Calculated properties

Formula & Case & Theory & Remark & Result \\
\hline
gas-phase ligand exchange Ir(acac)(CO)2 + Si2H6 → IrH(CO)2 + CH3C(O)CHC(CH3)OSiH2SiH3 & acac: acetylacetonate & transition-state theory with Eckart tunneling on r²SCAN-D4//ωB97X-D3(BJ) & not checked against measurements & log10 of the rate constant in cm³ molecule⁻¹ s⁻¹ (100 °C, high-pressure limit) -30.4; log10 of the rate constant in cm³ molecule⁻¹ s⁻¹ (200 °C, high-pressure limit) -25.7; log10 of the rate constant in cm³ molecule⁻¹ s⁻¹ (300 °C, high-pressure limit) -23.4; log10 of the rate constant in cm³ molecule⁻¹ s⁻¹ (400 °C, high-pressure limit) -22.1 \\
bimolecular gas-phase addition step SiH$_4$ + WOCl$_4$ → WH(SiH$_3$O)Cl$_4$ & - & transition-state theory with Eckart tunneling on PW6B95-D3(BJ)//ωB97X-D3(BJ) & not checked against measurements; may be far slower at low pressure & log10 of the rate constant in cm³ molecule⁻¹ s⁻¹ (100 °C, high-pressure limit) -26.5; log10 of the rate constant in cm³ molecule⁻¹ s⁻¹ (200 °C, high-pressure limit) -23.7; log10 of the rate constant in cm³ molecule⁻¹ s⁻¹ (300 °C, high-pressure limit) -21.8; log10 of the rate constant in cm³ molecule⁻¹ s⁻¹ (400 °C, high-pressure limit) -20.5 \\
reaction Al(CH$_3$)$_3$(g) + SiHCl$_3$(g) → Al(SiCl$_3$)(CH$_3$)$_2$(g) + CH$_4$(g) & - & transition-state theory with Eckart tunneling on r²SCAN-D4//ωB97X-D3(BJ) & not checked against measurements & log10 of the rate constant in cm³ molecule⁻¹ s⁻¹ (100 °C, high-pressure limit) -26.9; log10 of the rate constant in cm³ molecule⁻¹ s⁻¹ (200 °C, high-pressure limit) -24.4; log10 of the rate constant in cm³ molecule⁻¹ s⁻¹ (300 °C, high-pressure limit) -22.7; log10 of the rate constant in cm³ molecule⁻¹ s⁻¹ (400 °C, high-pressure limit) -21.4 \\
gas-phase ligand-exchange reaction SiCl(CH$_3$)$_3$ + Si$_2$H$_6$ → SiHCl(CH$_3$)$_2$ + CH$_3$SiH$_2$SiH$_3$ & - & transition-state theory with Eckart tunneling on r²SCAN-D4//ωB97X-D3(BJ) & not checked against measurements & log10 of the rate constant in cm³ molecule⁻¹ s⁻¹ (100 °C, high-pressure limit) -52.8; log10 of the rate constant in cm³ molecule⁻¹ s⁻¹ (200 °C, high-pressure limit) -44.8; log10 of the rate constant in cm³ molecule⁻¹ s⁻¹ (300 °C, high-pressure limit) -39.6; log10 of the rate constant in cm³ molecule⁻¹ s⁻¹ (400 °C, high-pressure limit) -35.9 \\
the gas-phase protolysis TiCl4 + CH3CH(CH3)OH → Ti(CH3CH(CH3)O)Cl3 + HCl & - & transition-state theory with Eckart tunneling on ωB97M-V//ωB97X-D3(BJ) & this method missed its lab check on rates & log10 of the rate constant in cm³ molecule⁻¹ s⁻¹ (100 °C, high-pressure limit) -16.5; log10 of the rate constant in cm³ molecule⁻¹ s⁻¹ (200 °C, high-pressure limit) -16.2; log10 of the rate constant in cm³ molecule⁻¹ s⁻¹ (300 °C, high-pressure limit) -15.9; log10 of the rate constant in cm³ molecule⁻¹ s⁻¹ (400 °C, high-pressure limit) -15.7 \\
gas-phase ligand-exchange reaction GaF$_3$ + AlH$_3$ → GaHF$_2$ + AlH$_2$F & - & transition-state theory with Eckart tunneling on PBE0-D3(BJ)//ωB97X-D3(BJ) & not checked against measurements; in ωB97M-V at 300 °C it's limited by collisions, so only an upper bound; overstated, as the saddle lies below the reactants; the pair may be trapped as a complex & log10 of the rate constant in cm³ molecule⁻¹ s⁻¹ (100 °C, high-pressure limit) -9.3; log10 of the rate constant in cm³ molecule⁻¹ s⁻¹ (200 °C, high-pressure limit) -9.3; log10 of the rate constant in cm³ molecule⁻¹ s⁻¹ (300 °C, high-pressure limit) -9.3; log10 of the rate constant in cm³ molecule⁻¹ s⁻¹ (400 °C, high-pressure limit) -9.2 \\
gas-phase reaction Ru(C2H5)Cp(CO)2 + Si(NH2)4 → Ru(NHSi(NH2)3)(C2H5)(CO)2 + CpH & second reactant: a molecular model of an amino group; surface modeled: silicon nitride & transition-state theory with Eckart tunneling on PW6B95-D3(BJ)//ωB97X-D3(BJ) & not checked against measurements; another of the model's groups binds in the highest saddle, which may lie too low & log10 of the rate constant in cm³ molecule⁻¹ s⁻¹ (100 °C, high-pressure limit) -30.4; log10 of the rate constant in cm³ molecule⁻¹ s⁻¹ (200 °C, high-pressure limit) -27.4; log10 of the rate constant in cm³ molecule⁻¹ s⁻¹ (300 °C, high-pressure limit) -25.5; log10 of the rate constant in cm³ molecule⁻¹ s⁻¹ (400 °C, high-pressure limit) -24.1 \\
gas-phase ligand-exchange reaction WCl$_5$ + Si$_2$H$_6$ → WHCl$_4$ + SiH$_3$SiH$_2$Cl & - & transition-state theory with Eckart tunneling on PW6B95-D3(BJ)//ωB97X-D3(BJ) & not checked against measurements; strong spin-orbit coupling is left out & log10 of the rate constant in cm³ molecule⁻¹ s⁻¹ (100 °C, high-pressure limit) -21.3; log10 of the rate constant in cm³ molecule⁻¹ s⁻¹ (200 °C, high-pressure limit) -19.9; log10 of the rate constant in cm³ molecule⁻¹ s⁻¹ (300 °C, high-pressure limit) -18.9; log10 of the rate constant in cm³ molecule⁻¹ s⁻¹ (400 °C, high-pressure limit) -18.2 \\
gas-phase reaction MoO2Br2 + HOSiH2OSiH2OH → MoO2(OSiH2OSiH2OH)Br + HBr & second reactant: a molecular model of a pair of neighbouring silanols; surface modeled: silica & transition-state theory with Eckart tunneling on PW6B95-D3(BJ)//ωB97X-D3(BJ) & not checked against measurements; a proton relay through the neighboring OH wasn't searched, and can be far lower; another of the model's groups binds in the highest saddle, which may lie too low & log10 of the rate constant in cm³ molecule⁻¹ s⁻¹ (100 °C, high-pressure limit) -17.8; log10 of the rate constant in cm³ molecule⁻¹ s⁻¹ (200 °C, high-pressure limit) -17.6; log10 of the rate constant in cm³ molecule⁻¹ s⁻¹ (300 °C, high-pressure limit) -17.4; log10 of the rate constant in cm³ molecule⁻¹ s⁻¹ (400 °C, high-pressure limit) -17.2 \\
the gas-phase reaction MoO2Br2 + SiF(OH)(OSiH3)2 → MoO(OSiF(OSiH3)2)(OH)Br2 & second reactant: a molecular model of a silanol beside a fluoride; surface modeled: silica & transition-state theory with Eckart tunneling on r²SCAN-D4//ωB97X-D3(BJ) & not checked against measurements & log10 of the rate constant in cm³ molecule⁻¹ s⁻¹ (100 °C, high-pressure limit) -24.5; log10 of the rate constant in cm³ molecule⁻¹ s⁻¹ (200 °C, high-pressure limit) -23.2; log10 of the rate constant in cm³ molecule⁻¹ s⁻¹ (300 °C, high-pressure limit) -22.2; log10 of the rate constant in cm³ molecule⁻¹ s⁻¹ (400 °C, high-pressure limit) -21.5 \\
gas-phase abstraction Ru(chd)(CO)3 + NH2 → Ru(cyclo[CH2CHCHCHCHCH])(CO)3 + NH3 & chd: 1,3-cyclohexadiene & transition-state theory with Eckart tunneling on r²SCAN-D4//ωB97X-D3(BJ) & not checked against measurements & log10 of the rate constant in cm³ molecule⁻¹ s⁻¹ (100 °C, high-pressure limit) -12.1; log10 of the rate constant in cm³ molecule⁻¹ s⁻¹ (200 °C, high-pressure limit) -12.3; log10 of the rate constant in cm³ molecule⁻¹ s⁻¹ (300 °C, high-pressure limit) -12.3; log10 of the rate constant in cm³ molecule⁻¹ s⁻¹ (400 °C, high-pressure limit) -12.4 \\
gas-phase silylation reaction TiI4 + SiHCl3 → Ti(SiCl3)I3 + HI & - & transition-state theory with Eckart tunneling on r²SCAN-D4//ωB97X-D3(BJ) & not checked against measurements & log10 of the rate constant in cm³ molecule⁻¹ s⁻¹ (100 °C, high-pressure limit) -41.8; log10 of the rate constant in cm³ molecule⁻¹ s⁻¹ (200 °C, high-pressure limit) -35.9; log10 of the rate constant in cm³ molecule⁻¹ s⁻¹ (300 °C, high-pressure limit) -32.1; log10 of the rate constant in cm³ molecule⁻¹ s⁻¹ (400 °C, high-pressure limit) -29.4 \\
gas-phase oxygen transfer Ru(chd)(CO)2 + N2O → RuO(chd)(CO)2 + N2 & chd: 1,3-cyclohexadiene & transition-state theory with Eckart tunneling on ωB97M-V//ωB97X-D3(BJ) & this method missed its lab check on rates; a lower saddle may exist & log10 of the rate constant in cm³ molecule⁻¹ s⁻¹ (100 °C, high-pressure limit) -30.0; log10 of the rate constant in cm³ molecule⁻¹ s⁻¹ (200 °C, high-pressure limit) -26.5; log10 of the rate constant in cm³ molecule⁻¹ s⁻¹ (300 °C, high-pressure limit) -24.2; log10 of the rate constant in cm³ molecule⁻¹ s⁻¹ (400 °C, high-pressure limit) -22.5 \\
the gas-phase reaction CoCp(CO)2 + Si(OH)4 → Co(OSi(OH)3)(CO)2 + CpH & second reactant: a molecular model of a silanol, in a model with no Si-H; surface modeled: silica & transition-state theory with Eckart tunneling on PBE0-D3(BJ)//ωB97X-D3(BJ) & not checked against measurements; needs a change of spin, so may be far slower & log10 of the rate constant in cm³ molecule⁻¹ s⁻¹ (100 °C, triplet path, high-pressure limit) -25.4; log10 of the rate constant in cm³ molecule⁻¹ s⁻¹ (200 °C, triplet path, high-pressure limit) -23.0; log10 of the rate constant in cm³ molecule⁻¹ s⁻¹ (300 °C, triplet path, high-pressure limit) -21.4; log10 of the rate constant in cm³ molecule⁻¹ s⁻¹ (400 °C, triplet path, high-pressure limit) -20.3 \\
gas-phase oxidative addition of SiH$_2$Cl$_2$ to CuI to form Cu(SiH$_2$Cl)ClI & - & transition-state theory with Eckart tunneling on PBE0-D3(BJ)//ωB97X-D3(BJ) & the same calculation in ωB97M-V missed its lab check on rates; needs a change of spin, so may be far slower; may be far slower at low pressure; a path in another spin may be far faster & log10 of the rate constant in cm³ molecule⁻¹ s⁻¹ (100 °C, triplet path, high-pressure limit) -38.5; log10 of the rate constant in cm³ molecule⁻¹ s⁻¹ (200 °C, triplet path, high-pressure limit) -33.0; log10 of the rate constant in cm³ molecule⁻¹ s⁻¹ (300 °C, triplet path, high-pressure limit) -29.5; log10 of the rate constant in cm³ molecule⁻¹ s⁻¹ (400 °C, triplet path, high-pressure limit) -27.0 \\
PtF$_5$ + CH$_3$F abstraction channel of the gas-phase PtF$_6$ + CH$_3$ reaction & - & transition-state theory with Eckart tunneling on r²SCAN-D4//ωB97X-D3(BJ) & not checked against measurements; spin-contaminated; part of the path wasn't followed, so the barrier may be higher; overstated, as the saddle lies below the reactants; the pair may be trapped as a complex; strong spin-orbit coupling is left out & log10 of the rate constant in cm³ molecule⁻¹ s⁻¹ (100 °C, high-pressure limit) -9.9; log10 of the rate constant in cm³ molecule⁻¹ s⁻¹ (200 °C, high-pressure limit) -9.9; log10 of the rate constant in cm³ molecule⁻¹ s⁻¹ (300 °C, high-pressure limit) -9.8; log10 of the rate constant in cm³ molecule⁻¹ s⁻¹ (400 °C, high-pressure limit) -9.8 \\